Computed values

1. monoclinic HfO2, Lu incorporated on the Hf sublattice complexed with Y incorporated on the Hf sublattice, charge -1, spin 1/2, about C1 symmetry, nucleus: O with 3 Hf at 2.05 to 2.16 Å, 2.65 Å from the atom with the most spin: PBEsol on HSE06 geometries (remark: this charge is never the stable one) isotropic hyperfine interaction with the oxygen-17 nucleus -9.84 MHz, A_dip(¹⁷O) (A∥ = A_iso + 2A_dip) -18.5 MHz, eQV_zz/h at the ¹⁷O nucleus -1.78 MHz, Voronoi spin population of the atom 0.119 electrons